Simulation summary

We ran TM on L12 VRh3 (under biaxial strain of +1.6% in the (111) plane) and found that its calculated band gap is 0.00 eV.